Calculated properties

SrMgAl2Si2 [P-3m1] was studied in vdW-DF2, where its formation energy from the elements equals -0.17 eV per atom. The (10-10) surface of Sc3Pd2Ni [P-3m1] (d_slab = 7.9 Å) was studied in HSE06 hybrid DFT, where its work function φ equals 3.25 eV. A neutral Sb vacancy in In4GaP3Sb2 [I-4m2] (30-atom cell) was studied in HSE06 hybrid DFT, where its theoretical largest spacing between adjacent energy levels near the Fermi level equals 0.742 eV and its theoretical E_gap (HOMO-LUMO) equals 0.000 eV. Within HSE12, the (110) surface of Hf5Se4 [I4/m] (d_slab = 21.9 Å) is found to have a work function φ of 3.40 eV. NdPtIn [P-62m] was studied in SOGGA, where its theoretical bandgap energy equals 0.00 eV. A neutral calcium monovacancy in Ca3Mg4 [P63/m] (28-atom simulation cell) was studied in r2SCAN meta-GGA, where its average outward breathing displacement of the defect's nearest neighbours equals -0.102 Å and its greatest distance moved by any host atom equals 0.680 Å. Within HSE06 hybrid DFT, the (10-10) surface of LuIrAl [P-62m] (d_slab = 6.0 Å) (remark: doubtful: it includes the strain energy of another functional's geometry) is found to have a surface energy of 1.64 J/m^2. A neutral K vacancy (13-fold site) in K2Na2SSe [P4mm] (24-atom cell) was studied in HISS, where its theoretical largest spacing between adjacent energy levels near the Fermi level equals 3.248 eV, its theoretical E_gap (HOMO-LUMO) equals 0.000 eV, its total spin moment ms of the cell equals 1 μ_B and its highest spin magnetic moment among all atomic sites equals 0.202 μ_B. Within DFT (PBEsol), the (10-10) surface of Ti2Si [P-62m] (d_slab = 5.9 Å) is found to have a work function φ of 4.10 eV. Ag substituting for Au (site 1 of 3) in Ca3Au4 [R-3] (1 in 16) was studied in r²SCAN+SOC (remark: doubtful: it includes the strain energy of another functional's geometry), where its substitution energy E_sub equals 0.91 eV. TaCo8 [I4/mmm] was studied in DFT (PBEsol), where its B0 equals 242 GPa. Within DFT (PBEsol), Y6In5Ga [Cmmm] is found to have a theoretical bandgap energy of 0.00 eV. Lead replacing bismuth in Sc5SnBi4 [I4/m] (1 out of 12) was studied in HSE06 hybrid DFT, where its substitution energy E_sub equals 1.23 eV. A neutral sulfur monovacancy (site 2 of 2) in ordered CdS0.6Se0.4 [C2] (30-atom simulation cell, with respect to the elemental phases) was studied in DFT (PBEsol), where its formation energy equals 2.71 eV. The (110) surface of TiWMoAl [F-43m] (8.8 Å film) was studied in HSE06 hybrid DFT, where its work function φ equals 4.69 eV. Within r2SCAN meta-GGA, Mn2AlSi [P4/mmm] is found to have a net magnetic moment μ of 0.68 μB per atom.